hexagonal lanthanum(III) oxide, zinc-for-lanthanum substitution (Zn_La), total magnetic moment 1 μB for q = 0 and 0 μB for q = -1 by HSE06 (remark: the same atoms are lower as another defect; the host itself traps this carrier about as well) -> (-/0) acceptor level above the valence band 0.76 eV, (-/0) acceptor level below the conduction band 4.48 eV
magnesium aluminum oxide spinel, lanthanum-for-aluminum substitution (La_Al) by HSE06 (remark: less sure for a partly filled d or f shell; the host's gap may be too narrow) -> (0/+) donor level above the valence band 0.51 eV, (0/+) donor level below the conduction band 6.67 eV
Al₇InN₈ (No. 8), nickel interstitial defect (Niᵢ), ordered alloy by HSE06 (remark: a lower state may be missing; less sure for a partly filled d or f shell; the host's gap may be too narrow; this method missed its lab check) -> (+/2+) double donor level above the valence band 1.84 eV, (+/2+) double donor level below the conduction band 2.71 eV, (0/+) donor level above the valence band 2.99 eV, (0/+) donor level below the conduction band 1.56 eV
4H-carborundum, zirconium-for-carbon substitution (Zr_C), Wyckoff 2a site, 4-fold coordinated by Si, mean neighbour distance 1.89 Å by DD-RSH-CAM (remark: less sure for a partly filled d or f shell) -> (0/+) donor level above the valence band 2.54 eV, (0/+) donor level below the conduction band 0.80 eV, (-/0) acceptor level above the valence band 2.90 eV, (-/0) acceptor level below the conduction band 0.44 eV
Zr on Mo's site beside a vacancy of S in free-standing monolayer 2H-MoS2 by dielectric-dependent range-separated hybrid r²SCAN (remark: such values missed their lab check) -> (0/+) donor level above the valence band 0.22 eV, (0/+) donor level below the conduction band 2.53 eV, defect level ε(+1/0) with respect to the vacuum level -6.44 eV, (-/0) acceptor level above the valence band 1.20 eV, (-/0) acceptor level below the conduction band 1.55 eV, defect level ε(0/-1) with respect to the vacuum level -5.46 eV
Al₇GaN₈ (No. 8), oxygen interstitial defect (Oᵢ), ordered alloy by G0W0@r²SCAN + r²SCAN relaxation energies (remark: a lower state may be missing; the host's gap may be too narrow; not converged with the cell's size; not checked against measurements) -> (0/+) donor level above the valence band 0.82 eV
B_Te in free-standing monolayer 2H-MoTe₂ by dielectric-dependent range-separated hybrid r²SCAN (remark: such values missed their lab check) -> (0/+) donor level above the valence band 0.20 eV, (0/+) donor level below the conduction band 1.70 eV, defect level ε(+1/0) with respect to the vacuum level -5.20 eV, (-/0) acceptor level above the valence band 0.86 eV, (-/0) acceptor level below the conduction band 1.04 eV, defect level ε(0/-1) with respect to the vacuum level -4.54 eV
diamond cubic elemental silicon, boron-vacancy complex (Vac_Si–B_Si), total magnetic moment 1 μB for q = 0 and 2 μB for q = -1 by HISS (remark: the spin is unsure; this method missed its lab check) -> (-/0) acceptor level above the valence band 0.91 eV, (-/0) acceptor level below the conduction band 0.51 eV
beta-Ga2O3 (C2/m), W on Ga's site, on the Ga site with 6 O neighbours at a mean 2.00 Å, net spin 2 μB at charge +1 and 3 μB at charge 0 by r²SCAN (remark: one charge would lose its carrier to a band; this method missed its lab check) -> (0/+) donor level above the valence band 3.22 eV, (0/+) donor level below the conduction band -0.20 eV
Re on Ti's site in free-standing monolayer TiS3 by HSE06 (remark: a shallow level, mostly set by the cell's size; depends on the cell's size; such values missed their lab check) -> (0/+) donor level above the valence band 0.81 eV, (0/+) donor level below the conduction band 0.28 eV, defect level ε(+1/0) with respect to the vacuum level -4.96 eV
S site substituted by O₂ in free-standing 2D 1T-ZrS₂ by HSE06 (remark: the same atoms are lower as another defect; such values missed their lab check) -> (2-/0) transition level above the valence band 2.21 eV, (2-/0) transition level below the conduction band -0.15 eV, defect level ε(0/-2) with respect to the vacuum level -4.90 eV
cubic Y2O3 (Ia-3), Cd on Y's site, on the 8a site with 6 O neighbours at a mean 2.28 Å by r²SCAN with HSE06 band edges (remark: a charge may not be stable; the carriers may be the host's own; the host's gap may be too narrow; the carriers probably lie mostly on the host's atoms; this method missed its lab check) -> (3-/-) transition level above the valence band 5.38 eV, (3-/-) transition level below the conduction band 0.27 eV
hafnium dioxide (No. 29), tantalum-for-hafnium substitution (Ta_Hf) by DD-RSH-CAM (remark: spin-orbit coupling matters here, and is left out; less sure for a partly filled d or f shell; an unsure finite-size correction; this method missed its lab check) -> (5-/3-) transition level above the valence band 6.33 eV, (5-/3-) transition level below the conduction band 0.77 eV
indium gallium zinc oxide (No. 10), zinc–oxygen divacancy (Vac_Zn–Vac_O), ordered-cation model, ground-state structure for each q by HSEsol (remark: not checked against measurements) -> (+/2+) double donor level above the valence band 0.92 eV, dε(+2/+1)/dP, referenced to the VBM -10 meV/GPa, pressure coefficient of the depth of the (+2/+1) charge transition level below the conduction band edge 33 meV/GPa
β-trisilicon tetranitride, silver interstitial defect (Agᵢ), charge-state-specific ground-state geometry by DD-r²SCAN (remark: not checked against measurements) -> (0/+) donor level above the valence band 5.21 eV, dε(+1/0)/dP, referenced to the VBM 6 meV/GPa, pressure coefficient of the depth of the (+1/0) charge transition level below the conduction band edge 8 meV/GPa
baddeleyite (zirconium oxide), ruthenium-for-zirconium substitution (Ru_Zr) by HSE06 (remark: less sure for a partly filled d or f shell; a charge may not be stable; the host's gap may be too narrow) -> (4-/2-) transition level above the valence band 5.03 eV, (4-/2-) transition level below the conduction band 0.23 eV
α-gallium(III) nitride, calcium-for-gallium substitution (Ca_Ga) by HSE06 (remark: a charge may not be stable; a lower state may be missing; the host's gap may be too narrow; not checked against measurements) -> (0/+) donor level above the valence band 0.16 eV, (0/+) donor level below the conduction band 3.05 eV, (-/0) acceptor level above the valence band 0.42 eV, (-/0) acceptor level below the conduction band 2.80 eV; vs observed: GaN (P63mc): defect level above the valence band 169 meV (for Ca, acceptor), defect level above the valence band 169 meV (for Ca, acceptor, ion-implanted, approximate)
diamond-cubic germanium, boron on a lattice site (B_Ge) by r²SCAN with HSE06 band edges + a hydrogenic model with r²SCAN's band mass (remark: an unsure finite-size correction; spin-orbit coupling matters here, and is left out; this method missed its lab check) -> (-/0) acceptor level above the valence band 0.01 eV, (-/0) acceptor level below the conduction band 0.75 eV; vs observed: Ge (Fd-3m): defect level above the valence band 0.01 eV (for B, acceptor ionization energy); Ge (diamond, Fd-3m): defect level above the valence band 0.01 eV (for B, acceptor)
α-aluminium oxide, manganese interstitial defect (Mnᵢ) by DD-RSH-CAM (remark: a lower state may be missing; less sure for a partly filled d or f shell; the host's gap may be too wide; this method missed its lab check) -> (3+/4+) transition level above the valence band 2.03 eV, (3+/4+) transition level below the conduction band 7.95 eV, (2+/3+) triple donor level above the valence band 2.97 eV, (2+/3+) triple donor level below the conduction band 7.01 eV, (+/2+) double donor level above the valence band 7.03 eV, (+/2+) double donor level below the conduction band 2.95 eV
rutile stannic oxide (No. 136), tungsten-for-tin substitution (W_Sn), charge-state-specific ground-state geometry by HSE06 (remark: not checked against measurements) -> (+/2+) double donor level above the valence band 2.05 eV, dε(+2/+1)/dP, referenced to the VBM 0 meV/GPa, pressure coefficient of the depth of the (+2/+1) charge transition level below the conduction band edge 55 meV/GPa
Cl replacing one Se atom in isolated 1L puckered SnSe by r²SCAN+rVV10 (remark: the same atoms are lower as another defect; such values missed their lab check) -> (2-/-) double acceptor level above the valence band 1.59 eV, (2-/-) double acceptor level below the conduction band -0.20 eV, defect level ε(-1/-2) with respect to the vacuum level -3.06 eV, (-/+) transition level above the valence band 1.04 eV, (-/+) transition level below the conduction band 0.34 eV, defect level ε(+1/-1) with respect to the vacuum level -3.61 eV
N-doped amorphous Ga-Zn-O (one N_O, Ga:Zn = 1:5), in place of an O atom that was bonded to four Zn atoms at 1.93, 1.95, 1.95 and 2.02 Å by r²SCAN (remark: a learned potential made the glass; not checked against measurements, and a related check on crystals missed; one site in one model) -> (-/+) transition level above the valence band 0.22 eV
cubic zinc(II) sulfide, nitrogen-for-sulfur substitution (N_S), charge-state-specific ground-state geometry by DD-r²SCAN (remark: not checked against measurements) -> (-/0) acceptor level above the valence band 0.58 eV, dε(0/-1)/dP, referenced to the VBM -69 meV/GPa, pressure coefficient of the depth of the (0/-1) charge transition level below the conduction band edge 131 meV/GPa
sinoite (disilicon dinitride oxide), molybdenum interstitial defect (Moᵢ) by HSE06 (remark: a lower state may be missing; less sure for a partly filled d or f shell; a charge may not be stable; the host's gap may be too narrow; this method missed its lab check) -> (0/+) donor level above the valence band 4.11 eV, (0/+) donor level below the conduction band 2.48 eV, (-/0) acceptor level above the valence band 4.21 eV, (-/0) acceptor level below the conduction band 2.39 eV